First-principles data

Calculations on a niobium-for-zinc substitution in cubic ordered Mg$_{0.25}$Zn$_{0.75}$Se (P$\bar{4}$3m, no. 215) (alloy with ordered site occupancies) with HSE06 yield a nearest-neighbour distance d$_{NN}$ of Nb (neighbour: Se), charge +3 of 2.41 Å, a magnitude of the Nb displacement from its lattice site for defect charge +3 of 0.02 Å, a nearest-neighbour distance d$_{NN}$ of Nb (neighbour: Se), charge +2 of 2.47 Å, a magnitude of the Nb displacement from its lattice site for defect charge +2 of 0.02 Å, a nearest-neighbour distance d$_{NN}$ of Nb (neighbour: Se), charge +1 of 2.54 Å and a magnitude of the Nb displacement from its lattice site for defect charge +1 of 0.01 Å.